amorphous phase of In-Ga-Zn-O with 10:1:1 cation stoichiometry, In atom (bonded to 6 O; to 5 O without the defect; 2.60 Å from the defect) at interstitial H (charge -1; as a hydroxyl; nearest metals In at 2.5 Å, In at 2.6 Å, In at 2.8 Å, In at 2.8 Å and Zn at 3.4 Å) by DFT (r2SCAN) (remark: not checked against measurements; a learned potential made the glass; it may ionize in a larger cell; metals trap two of the electrons, and in HSE06 such forms are almost never as stable as charge +1; without the cell's charged background, about 0.2 eV higher per unit of positive charge; with the core hole its sign may differ) -> initial-state indium 1s core-electron binding energy minus its mean value in the film without defects -0.03 eV, initial-state In 1s core-level binding energy shift relative to the same atom in the defect-free structure -0.06 eV
In-Ga-O in the amorphous phase (In:Ga at. ratio 1:1), O atom (bonded to 2 In and 1 Ga; 2.71 Å from the defect) at interstitial H (charge -1; as H on metal; nearest metals Ga at 1.6 Å, Ga at 2.5 Å, Ga at 2.5 Å, In at 2.9 Å and Ga at 3.2 Å) by HSE06 on r2SCAN geometries (remark: such values missed their lab check; a learned potential made the glass; usually not the lowest form at this charge) -> C_Q(¹⁷O) 5.90 MHz
the gas-phase dissociation SiMe(SiH3)⁻ → Si(SiH3) + CH3⁻ by ωB97M-V//ωB97X-D3(BJ) (remark: not checked against measurements) -> dissociation energy at 0 K 4.27 eV
hydrogenated amorphous silicon nitride (SiN:H) with 20% H (modelled as Si44N62H26), reaction Si-H + H2 → Si-H + H2 of one molecule with one Si-H bond, at one 1.49 Å bond picked for a low transition state, with the attacked Si bonded to 1 H and 3 N, and the leaving H to 1 Si, at the transition state by r2SCAN+rVV10 (remark: the glass is a bond-switching model; other bonds change too) -> Bader atomic charge Q of the attacked silicon centre 3.05 e, Bader charge q(H) of the leaving atom -0.35 e, Bader charge on the attacking H atom of the molecule -0.50 e, partial charge (Bader) on the transferred H 0.08 e
adsorbed SiF3N(CH3)2 on Si-terminated C54-TiSi2(111) by optB88-vdW//rev-vdW-DF2 (remark: the same calculation in rev-vdW-DF2 missed its lab check on binding energies) -> ΔG of adsorption at 200 °C and a pressure of 10 Pa, harmonic adsorbate model 0.67 eV, ΔG of adsorption at 300 °C and a pressure of 10 Pa, harmonic adsorbate model 0.92 eV, ΔG of adsorption at 400 °C and a pressure of 10 Pa, harmonic adsorbate model 1.18 eV
SiCl2OC(CH3)(CHC(CH3)(O)) adsorbed on Si-terminated MnP-type RhSi(011) (axes b < a < c) by rev-vdW-DF2 (remark: this method missed its lab check; some starts fell apart, so it may be short-lived) -> formation energy with respect to gaseous CH4, H2O, SiH4, HCl and H2 0.39 eV
P21/c monoclinic phase of Hf0.5Zr0.5O2 with Ti dopants occupying 6.25% of cation sites, Hf15Zr15Ti2O64 SQS supercell, one configuration, matched to the polar phase's (111) plane at 0% biaxial strain, own lowest-energy orientation by HSE06 on r2SCAN+rVV10 geometries (remark: not checked against measurements; the monoclinic phase is strongly distorted) -> energy difference from the polar Pca2_1 film, E − E_film(Pca2_1) -5.9 meV per formula unit
Nb5B6 (space group Cmmm, orthorhombic) by rev-vdW-DF2 -> V/N 10.8 Å³/atom
amorphous phase of In-Ga-Zn-O with 1:1:4 cation stoichiometry, random O atom, free of defects by LAK with a full core hole on r2SCAN geometries (remark: such values missed their lab check; a learned potential made the glass) -> O K-edge centroid scatter (1σ, 32 sites) 0.29 eV, O K-edge XANES centroid over 528–548 eV, mean of the 6 sites coordinated to 1 Ga and 2 Zn, with 1 eV broadening and energies calibrated to the measured ZnO peak 538.59 eV, O K-edge XANES centroid over 528–548 eV, mean of the 4 sites coordinated to 1 Ga and 3 Zn, with 1 eV broadening and energies calibrated to the measured ZnO peak 538.75 eV, centre of gravity of the oxygen K-edge absorption spectrum over 528–548 eV, with 1 eV broadening and calibration to the measured peak of ZnO, averaged across the 4 sites with 1 In, 1 Ga and 1 Zn as bonded neighbours 538.47 eV, O K-edge XANES centroid over 528–548 eV, mean of the 4 sites coordinated to 1 In and 3 Zn, with 1 eV broadening and energies calibrated to the measured ZnO peak 538.55 eV, site-averaged O K-edge XANES centroid for O coordinated by 4 Zn (4 sites, range 528–548 eV, broadening 1 eV, aligned to the experimental ZnO peak) 538.64 eV
Si + Ag system (two neutral atoms in free space), pair potential normalized to the Coulomb repulsion of the bare nuclei, lowest electronic state obtained by scalar-relativistic r2SCAN (remark: not checked against measurements) -> screening function χ at an internuclear separation of 0.2 Å 0.247, screening function χ at an internuclear separation of 0.25 Å 0.189, screening function χ at an internuclear separation of 0.3 Å 0.150, screening function χ at an internuclear separation of 0.35 Å 0.122, screening function χ at an internuclear separation of 0.4 Å 0.0987, screening function χ at an internuclear separation of 0.45 Å 0.0795
amorphous phase of In-Ga-Zn-O with 1:3:6 cation stoichiometry, O atom (bonded to 1 Ga and 3 Zn; 2.81 Å from the defect) at interstitial H (charge -1; as a hydroxyl; nearest metals Ga at 2.4 Å, Zn at 2.5 Å, Zn at 2.6 Å, Zn at 2.7 Å and Ga at 2.9 Å) by HSE06 on r2SCAN geometries (remark: such values missed their lab check; a learned potential made the glass; metals trap two of the electrons, and in HSE06 such forms are almost never as stable as charge +1; includes a lasting rearrangement of the glass) -> C_Q(¹⁷O) 2.08 MHz
B diffusion toward the bulk at the Rh(111) surface, from the most stable adsorbed state of B to its most stable absorbed state at depth ≤ 2.15 Å, at 1.8 atoms/nm² by r2SCAN+rVV10 + harmonic transition-state theory on rescaled rev-vdW-DF2 geometries and vibrations (remark: not checked against measurements; the slab may have a lower magnetic state) -> lg(k/s⁻¹) at 200 °C -1.1, lg(k/s⁻¹) at 300 °C 1.4, lg(k/s⁻¹) at 400 °C 3.1
a single Cl adatom on graphene by transition-state theory on rev-vdW-DF2 with r2SCAN+rVV10's prefactor (remark: the same calculation in r2SCAN+rVV10 missed its lab check on barriers; only a scale, as the barrier is under 3 kT) -> adatom hop rate per path along the easy diffusion direction at 25 °C 5.4e+11 s⁻¹, adatom hop rate per path along the easy diffusion direction at 100 °C 5.8e+11 s⁻¹, adatom hop rate per path along the easy diffusion direction at 250 °C 6.3e+11 s⁻¹, adatom hop rate per path along the easy diffusion direction at 400 °C 6.7e+11 s⁻¹
gas-phase reaction MoOF4 + Si(OH)(OSiH3)3 → MoO(OSi(OSiH3)3)F3 + HF, second reactant: a molecular model of a lone silanol; surface modeled: silica by r2SCAN-D4//ωB97X-D3(BJ) (remark: not checked against measurements; the new group bends back onto the metal, which a surface may not allow) -> 298 K reaction enthalpy -5.3 kJ/mol
gas-phase reaction SiH3OC(CF3)(CHC(CF3)(O)) → Hhfac + SiH2, Hhfac: hexafluoroacetylacetone (enol) by ωB97M(2)//PBE0-D3(BJ) (remark: not checked against measurements) -> ΔH_298K of reaction 278.0 kJ/mol
clean Ru(0001) surface, reaction HfCpCl3 → Hf(C5H5)Cl2* + Cl* (HfCpCl3 = trichloro(cyclopentadienyl)hafnium) at a full inhibitor layer of acetic acid (bound by AcOH → C2H3O2* + ½ H2; 7.6 per nm²), surface cell area 1.57 nm² by r2SCAN+rVV10 (remark: not checked against measurements; from a constrained structure, not a true saddle; the inhibitors move aside, over an unknown barrier) -> transition-state energy relative to the separated reactants 4.98 eV, activation barrier from the adsorbed state 5.43 eV, ΔE‡ shift of the TS level by the inhibitor (inhibited − uninhibited, best site on each) 7.86 eV
gas-phase reaction Pb(OMe)2 → Pb(OMe) + OMe by a collision-limit estimate on ωB97M-V//PBE0-D3(BJ) (remark: not checked against measurements) -> log10 of an upper bound on the high-pressure rate constant in s⁻¹ at 200 °C -10.8, log10 of an upper bound on the high-pressure rate constant in s⁻¹ at 300 °C -5.7, log10 of an upper bound on the high-pressure rate constant in s⁻¹ at 400 °C -2.2
the reaction SiBr* → Br* + Si* on Si-terminated hexagonal MoSi2(10-11) by harmonic transition-state theory on RPBE//rev-vdW-DF2 -> log10 of the rate constant of the forward reaction in s⁻¹ at 200 °C 5.7, log10 of the rate constant of the forward reaction in s⁻¹ at 300 °C 6.9, log10 of the rate constant of the forward reaction in s⁻¹ at 400 °C 7.7
hydroxylated α-cristobalite SiO2(101) (single silanols, 4.9 OH/nm²), surface O atom (bonded to Si, and to Hf of the adsorbate; level with the adsorbate-free surface's top heavy atom; one of 2 alike) beside the adsorbed product of the step O-H* + O-HfCl3* → (O)2HfCl2* + HCl (earlier: HfCl4 binds at O-H and loses Cl as HCl), adsorption density 0.61 nm⁻² by HSE06 ΔSCF on r2SCAN+rVV10 geometries (remark: its lab check passed, but had no case like this; the product may have lower forms) -> O 1s core-electron binding energy (CEBE) from the adsorbate-free substrate's vacuum level on a scale anchored to one measured line 537.53 eV, ΔEB(O 1s) relative to the substrate line -0.42 eV
atomic N adsorbed on fluorinated rutile SnO2(110), with 4.7 terminal F and 4.7 bridging F per nm², coverage 0.78 per nm² by r2SCAN+rVV10 (remark: not checked against measurements; depends on the slab's thickness; at best metastable, as a reacted form is lower in r2SCAN+rVV10) -> ΔE_ads (negative means binding) -0.11 eV, adsorption energy using one-half the total energy of free N2 as the zero 4.69 eV
amorphous InGaZnO4 (cooled at 3 K/ps), O atom (bonded to 3 Ga; 3.16 Å from the defect) at an O vacancy holding two H (charge +2; as one H on metal and a hydroxyl; the missing O was bonded to 2 In and 1 Zn; nearest metals In at 2.1 Å, Zn at 2.1 Å, In at 2.2 Å, Ga at 2.9 Å and Zn at 3.4 Å) by DFT (r2SCAN) (remark: not checked against measurements; a learned potential made the glass; without the cell's charged background, about 0.2 eV higher per unit of positive charge; with the core hole its sign may differ) -> initial-state oxygen 1s core-electron binding energy minus its mean value in the film without defects 1.17 eV, initial-state O 1s core-level binding energy shift relative to the same atom in the defect-free structure 0.17 eV
Ba + Pb system (two neutral atoms in free space), lowest electronic state found, unrestricted calculation by scalar-relativistic r2SCAN -> net unpaired electron count at an internuclear distance of 1.1 Å 0.00, net unpaired electron count at an internuclear distance of 1.2 Å 0.00, net unpaired electron count at an internuclear distance of 1.3 Å 0.00, net unpaired electron count at an internuclear distance of 1.4 Å 0.00, net unpaired electron count at an internuclear distance of 1.5 Å 0.00, net unpaired electron count at an internuclear distance of 1.6 Å 0.00
hydrogenated amorphous silicon carbide (SiC:H) with 42% H (modelled as Si40C44H60), one NO molecule, at one cell's lowest site, centred 2.91 Å from the nearest atom of the undisturbed glass, closest contact O to H 2.60 Å, at rest by r2SCAN+rVV10 (remark: the glass is a bond-switching model; the search can miss sites where the gas takes an electron or reacts) -> q_Bader(molecule) -0.04 e, fraction of the gas-phase spin moment remaining localized on the molecule 0.99, bond length of the molecule 1.167 Å, max. glass-atom displacement 0.04 Å, distortion energy of the glass matrix 0.00 eV
clean NiAl(110) slab, surface Ni atom (bonded to 6 Al and 4 Ni, and to Ta of the adsorbate; 0.1 Å below the adsorbate-free surface's top heavy atom) beside intact adsorbed TaCl5, adsorption density 1.08 nm⁻² by r2SCAN on r2SCAN+rVV10 geometries -> Bader charge on Ni in the ground state -2.12 e, net Bader charge of the core-ionized nickel atom, core-hole charge included -1.45 e
Si (space group Fd-3m), ordered alloy with Bi on 1 of 16 Si sites, neutral Si15Bi cell of symmetry F-43m, in shear on (111) along [11-2], other stresses relaxed by RPBE -> true shear stress at a shear strain of 42% 6.04 GPa, true shear stress at a shear strain of 45.5% 5.63 GPa
m-hafnium(IV) oxide, As_O, O site, CN = 3 (Hf), d_avg = 2.08 Å, M = 0 μB (q = +7), 1 μB (q = +6) by DFT (r2SCAN) (remark: it has rearranged away from the named sites; one charge is never the lowest (negative U); an unsure charge correction; the host also self-traps holes; such energies were too low in their lab check) -> vertical excitation energy from the VBM to the defect level, initial charge state +7 3.39 eV
O penetration TS at IrAl(110) (Al/Ir-terminated), the most weakly bound atom of an adsorbed layer of 9.8 O atoms/nm² (5 per cell), with the others left on the surface, between its most stable site up to 2.15 Å deep and that 2.15 to 4.3 Å deep by rev-vdW-DF2 (remark: the saddle leads to a state with a displaced host atom) -> O vib. freq. (fixed host, lower of 2 modes ⊥ to path) 542 cm-1, O local vibrational mode (LVM) frequency, higher of two normal to the migration path, host frozen 810 cm-1
zincblende Si0.5Ge0.5 (space group F-43m, cubic), Re_Si, ordered alloy, total magnetic moment 1 μB for q = 0 and 0 μB for q = -1 by DFT (r2SCAN) (remark: from an extrapolated curve; such barriers missed their lab check, and real ones can be far lower) -> classical hole-capture energy barrier from the crossing of the configuration-coordinate curves, initial charge -1 0.26 eV
clean Si-terminated PtSi(100) surface (MnP-type structure), cleaved so that the top layer lies 0.81 Å above the next layer, (Si), 1×1 cell by LAK + Boltzmann transport (remark: the same calculation in r2SCAN missed its lab check on pure metals) -> diffusivity of surface scattering, 1 - p (0 if perfectly specular) 0.243, surface-scattering contribution to the resistivity–thickness product per surface, thick-film limit, averaged over current directions 7.70 μΩ cm nm, one surface's contribution to (ρ − ρ0)d in a thick film with current along [010] 12.08 μΩ cm nm, one surface's contribution to (ρ − ρ0)d in a thick film with current along [001] 3.27 μΩ cm nm, diffuse scattering fraction 1 - p before relaxation (0 for specular scattering) 0.273, resistivity size-effect coefficient per surface, Δρ × t, thick-film limit, diffuse limit (p = 0) 31.61 μΩ cm nm
transfer of one H atom from adsorbed cyclo[CH2CH2CH2CH2CH] to the surface, giving cyclo[CH2CH2CH2CHCH]*, on the silicon-terminated (10-12) facet of TaSi2 by r2SCAN+rVV10//rev-vdW-DF2 (remark: not checked against measurements) -> ΔE_rxn (species adsorbed separately) 0.18 eV
Co at the coincidence interface of Rh(111) with N-terminated TiN(111), substituting on the most open Rh site, one solute atom per 1.00 nm², matched at 16:13 surface cells, rotated by 13.9°, TiN strained by -0.4% and -0.4% by DFT (r2SCAN) (remark: not checked against measurements; an idealized interface, with no sites tried inside the TiN) -> dopant or impurity segregation energy, bulk Rh substitutional site as zero (negative if trapped) -0.10 eV
Si2H6 adsorbed on a (111) iridium surface already carrying 1.9 acetylacetonate groups per square nanometer, 1.61 nm² cell, acac: acetylacetonate by rev-vdW-DF2 (remark: an adsorbed state may be short-lived; only a state on top of the layer, and a chemisorbed one may have been missed; it may split as it lands) -> net atoms-in-molecules (AIM) charge of the adsorbate 0.01 e, change in work function due to adsorption 0.09 eV, ω_max of the adsorbate (harmonic) 2171 cm-1